{"compound": "AgCl6CrTl", "space_group": "C2, no. 5", "method": "r2SCAN+U+rVV10", "spacing between the uppermost valence band and the next one of like spin [eV]": 0.11}
{"compound": "Ca4O11Ti4", "space_group": "Pm, no. 6", "method": "r2SCAN+U", "spacing between the uppermost valence band and the next one of like spin [eV]": 0.00}